First-principles data

| compound | space group | case | functional | remark | result |
|---|---|---|---|---|---|
| gas-phase dissociative electron attachment e⁻ + Me2CO → CH3CO⁻ + CH3 | - | parent molecule: acetone | r²SCAN-D4//ωB97X-D3(BJ) | not checked against measurements | thermochemical threshold Eth(0 K) 3.03 eV |
| SiH3SiH on the Si-terminated IrSi(011) surface (axes b < a < c) | - | - | RPBE//rev-vdW-DF2 | the same calculation in rev-vdW-DF2 missed its lab check; some starts fell apart, so it may be short-lived | formation energy referenced to gas-phase SiH4 and H2 -0.77 eV |
| amorphous InGaZnO4 of low density (4.75 g/cm³) | - | Ga atom (neighbours O at 1.83, 1.86 and 1.89 Å; H at 1.54 Å; nearest metal Ga at 3.06 Å; 1.54 Å from the defect) at interstitial H (charge -1; as H on metal; nearest metals Ga at 1.5 Å and In at 3.3 Å) | HSE06 ΔSCF on r²SCAN geometries | not checked against measurements; a learned potential made the glass; usually not the lowest form at this charge; without the cell's charged background, about 0.2 eV higher per unit of positive charge | Ga 2p core-level shift (CLS) from the mean Ga binding energy in the pristine film -0.17 eV |
| the reaction Ru(cyclo[C(CH(CH3)2)CHCHC(CH2)CHCH])(tmm)* → Ru(tmm)* + cyclo[C(CH(CH3)2)CHCHC(CH2)CHCH]* on Ru(0001) | - | tmm: trimethylenemethane | harmonic transition-state theory on RPBE//rev-vdW-DF2 | close to its periodic image, so may depend on the cell's size; the barrier may be too low, as DFT didn't follow the whole path | log10(kf/s⁻¹) at 200 °C 4.0; log10(kf/s⁻¹) at 300 °C 5.4; log10(kf/s⁻¹) at 400 °C 6.4; log10 of the site-normalized backward rate constant in s⁻¹ at unit coverages, 300 °C 2.9 |
| monoclinic HfO2 | - | C in an interstitial position (C_i), charge -1, spin 1/2, about C1 symmetry | PBEsol on HSE06 geometries | this charge is never the stable one | sum of C atomic spin populations 0.54 electrons; sum of Hf atomic spin populations 0.13 electrons; sum of O atomic spin populations 0.34 electrons |
| amorphous InGaZnO_x (In/Ga/Zn molar ratio 1/4/1) | - | Ga atom (bonded to 4 O; 3.24 Å from the defect) at interstitial H (charge -1; as H on metal; nearest metals Ga at 1.6 Å, Ga at 1.7 Å, Ga at 2.9 Å, Ga at 3.1 Å and Ga at 3.2 Å) | DFT (r2SCAN) | not checked against measurements; a learned potential made the glass; usually not the lowest form at this charge; without the cell's charged background, about 0.2 eV higher per unit of positive charge; with the core hole its sign may differ | initial-state chemical shift of the Ga 1s binding energy from its mean in the defect-free film -0.56 eV; initial-state gallium 1s core-electron binding energy minus that of the same atom without the defect -0.28 eV |
| 4H-SiC(0001) surface with each topmost Si atom capped by one OH | - | etch step (*C)3Si(OH) + HCl(g) → (*C)3SiCl + H2O(g) (HCl replacing OH), 0.98 nm² cell | r²SCAN+rVV10 | on the hexagonally stacked one of this polytype's two terraces; the saddle may be that of another motion; so low a frequency is only rough | ν_imag(TS) (lower bound) 93 cm-1 |
| reaction H2O* + O* → 2 OH* on Si-terminated hexagonal MoSi2(10-11) | - | - | harmonic transition-state theory on optB88-vdW//rev-vdW-DF2 | the same calculation in rev-vdW-DF2 missed its lab check on barriers | log10(kf/s⁻¹) at 200 °C, per site at unit coverages 12.7; log10(kf/s⁻¹) at 300 °C, per site at unit coverages 12.6; log10(kf/s⁻¹) at 400 °C, per site at unit coverages 12.5; log10 of the site-normalized backward rate constant in s⁻¹ at unit coverages, 300 °C 5.0 |
| splitting of a free NbOBr3 molecule into neutral NbOBr2 and Br fragments | - | - | B2GP-PLYP-D3(BJ)//ωB97X-D3(BJ) | not checked against measurements | bond dissociation energy D_0 3.96 eV |
| the aqueous cleavage of the Si-N bond of Si(OH)3-NH2 (a cluster model of silicon nitride) by acid hydrolysis with H3O⁺ | - | 2 further explicit waters, etchant at 1 mol/L, associative path | ωB97M-V/SMD//B3LYP-D4 | this method missed its lab check; ωB97M-V's Si-N barriers are far below those from measured etch rates | gas-phase electronic term ΔE‡_gas of the Gibbs energy of activation at 25 °C 42.0 kJ mol⁻¹; implicit solvation contribution to the free energy barrier at 25 °C 2.3 kJ mol⁻¹; zero-point energy contribution to the Gibbs free energy of activation at 25 °C -10.8 kJ mol⁻¹; thermal enthalpy contribution to ΔG‡ at 25 °C -1.2 kJ mol⁻¹; −TΔ‡S (25 °C) -0.1 kJ mol⁻¹ |
| monoclinic ZrO2 | P21/c | interstitial Mn | r²SCAN with HSE06 band edges | a lower state may be missing; a charge may not be stable; a further charge may be stable | minimum stable charge state -2 e |
| clean, distorted cubic TaN(100) surface | - | O atom (bonded to C, and to Ta of the surface; O-C 1.28 Å, O-surface Ta 2.10 Å; one of 2 alike) of intact adsorbed Mo(CO)6, coverage 0.65 per nm² | PBEsol ΔSCF on r²SCAN+rVV10 geometries | its lab check passed, but had no case like this; the thin slab distorts; the surface is metastable, as it has a lower form; the slab is probably too thin, so it may be 0.4 eV off | O 1s core-level binding energy relative to EF (calibrated against one experimental peak) 531.74 eV |
| reaction W((CH3)3CN)2(N(CH3)2)2(g) + Si2H6(g) → WSi2(s) + 2 CH3C(CH2)CH3(g) + 2 CH3NCH2(g) + 2 H2(g) + 2 NH3(g) | - | - | RPBE//rev-vdW-DF2 | this method missed its lab check, putting depositions too far uphill | electronic reaction energy ΔEr 0.34 eV; free energy change of the reaction at 200 °C, 1 bar of each gas -3.95 eV; free energy change of the reaction at 300 °C, 1 bar of each gas -4.79 eV; free energy change of the reaction at 400 °C, 1 bar of each gas -5.62 eV |
| methylated silica glass (SiCOH) with three Si atoms per methyl group (simulation cell Si30C10O55H30) | - | reaction Si-CH3 + H2O → Si-OH + CH4 of one molecule with one Si-CH3 bond, at one 1.83 Å bond picked for a low transition state, with the attacked Si bonded to 3 O and 1 C, and the leaving C to 3 H and 1 Si at angles of 110°, 111° and 112° to the bond | r²SCAN on r²SCAN+rVV10 geometries | the same calculation in r2SCAN+rVV10 missed its lab check on reaction energies; the glass is a bond-switching model | overall reaction energy from the separated molecule and glass to the reacted glass and gaseous by-product (negative if exothermic) -1.39 eV |
| NHNH adsorbed on Ir(211) | - | - | optB88-vdW//rev-vdW-DF2 | the same calculation in rev-vdW-DF2 missed its lab check on binding energies | harmonic Gibbs free energy of adsorption at 10 Pa and 200 °C -1.65 eV; harmonic Gibbs free energy of adsorption at 10 Pa and 300 °C -1.39 eV; harmonic Gibbs free energy of adsorption at 10 Pa and 400 °C -1.14 eV |
| *CH3O → *CH3 + *O on TaSi2(10-12) (Si-terminated) | - | - | harmonic transition-state theory on rev-vdW-DF2 | this method missed its lab check on barriers; a structure isn't fully relaxed; the surface itself rearranges | log10(kf/s⁻¹) at 200 °C 0.9; log10(kf/s⁻¹) at 300 °C 3.1; log10(kf/s⁻¹) at 400 °C 4.7 |
| wurtzite-type AlN with zinc substituted on 16.7% and zirconium on 16.7% of the cation sites | - | (0001) film at +2% biaxial strain, one quasi-random Al32Zn8Zr8N48 cell | DFT (LDA) | not checked against measurements | static dielectric constant perpendicular to c at fixed strain 10.76; static dielectric constant along c at fixed strain 15.93 |
| [Ni(C2H6O7P2)(H2O)4] = [Ni(C2H5O7P2)(H2O)4]⁻ + H⁺ in aqueous solution | - | ligand, in any protonation state: 1-hydroxyethane-1,1-diphosphonate | PBE0-D3(BJ)/SMD//B3LYP-D4 with 12 explicit outer waters | the same calculation in ωB97M-V/SMD missed its lab check; the method's mean absolute error on like measurements is 2.2 log units | acid dissociation exponent at 25 °C 3.8 |
| Pt 3-atom cluster supported on TiN(111) with a complete F layer occupying the next layer of N sites | - | lowest form found, including any reaction with the surface | r²SCAN+rVV10 | this method missed its lab check; may include a change of the surface itself; it reacts with the surface, and a lower structure may well be missing; an idealized termination | binding energy per atom relative to isolated adatoms (positive = bound) 0.77 eV; formation energy per metal atom (reference: bulk metal) 1.61 eV; binding energy per atom relative to free atoms (positive = bound) 4.50 eV |
| amorphous InGaZnO_x (In/Ga/Zn molar ratio 1/3/6) | - | Zn atom (bonded to 5 O; to 4 O without the defect; 3.95 Å from the defect) at an O vacancy holding one H (charge -1; as H on metal; the missing O was bonded to 1 In, 1 Ga and 1 Zn; nearest metals Ga at 2.1 Å, Zn at 2.3 Å, Zn at 3.1 Å, In at 3.4 Å and Zn at 3.5 Å) | HSE06 on r²SCAN geometries | such values missed their lab check; a learned potential made the glass; it may ionize in a larger cell; metals trap two of the electrons, and in HSE06 such forms are almost never as stable as charge +1 | C_Q(⁶⁷Zn) -20.4 MHz |
| amorphous Ta2O5 with 4.7 OH/nm² | - | reaction O-H* + Ru(EtCp)(NC4H4) → O-Ru(EtCp)* + pyrrole (Ru(EtCp)(NC4H4) = (ethylcyclopentadienyl)(pyrrolyl)ruthenium), 1.27 nm² cell, gas at 10 Pa | transition-state theory on r²SCAN+rVV10 | this method missed its lab check on sticking probabilities; a lower path may exist; one patch of a glass that a learned potential made; the slab has a lower form | kB T² d ln k/dT for the reaction from the adsorbed state at 250 °C 1.23 eV; log10 of the forward prefactor in s⁻¹ at 250 °C, with the adsorbed state as the initial state 13.0; base-10 logarithm of the unimolecular rate constant from the adsorbed state in s⁻¹ at 250 °C 1.2; log10(k_rev/s⁻¹) at 250 °C 9.5; log10 of the reaction probability at 250 °C -1.0 |
| conversion of Al(N(CH3)2)3 and RuF5 into Al(N(CH3)2)3F and RuF4 (all adsorbed) on the aluminum-terminated (100) face of RuAl | - | - | harmonic transition-state theory on rev-vdW-DF2 | this method missed its lab check on barriers; the saddle has no imaginary mode on a rigid slab; further bonds break past the saddle | log10(kf/s⁻¹) at 200 °C, per site at unit coverages 11.0; log10(kf/s⁻¹) at 300 °C, per site at unit coverages 11.3; log10(kf/s⁻¹) at 400 °C, per site at unit coverages 11.5; log10 of the site-normalized backward rate constant in s⁻¹ at unit coverages, 300 °C -5.6 |
| β-Si3N4 (0001) with surface densities of 6.0 nm⁻² for NH2 and 6.0 nm⁻² for NH | - | F atom (bonded to Si of the surface; accepting an H bond from N) of reacted MoF6 (split into F5H2MoN (with NH2 from the slab, with no bond to the surface) and F (on Si)), coverage 0.67 per nm² | r²SCAN ΔSCF on r²SCAN+rVV10 geometries | not checked against measurements; other products may be lower | EB(F 1s) − EB(F 1s, F bonded to Mo in MoF6 gas) -3.41 eV; initial-state contribution to the F 1s core-level shift relative to F bonded to Mo in gas-phase MoF6 -3.09 eV; core-hole screening part of the F 1s CLS relative to F bonded to Mo in an isolated MoF6 molecule -0.32 eV |
| gas-phase dissociative electron attachment e⁻ + SiF3(Me-amd) → SiF3⁻ + Me-amd | - | Me-amd: N,N'-dimethylacetamidinato | B2GP-PLYP-D3(BJ)//ωB97X-D3(BJ) | not checked against measurements | thermochemical threshold Eth(0 K) 2.47 eV |